Simulation summary

According to r2SCAN, the (01-12) surface of BaMgO2 [P3121] has a surface energy of 1.1 J m⁻². According to r2SCAN, Th3Pd12Hg [P4/mmm] has a shear modulus of 55 GPa and a Young modulus of 146 GPa.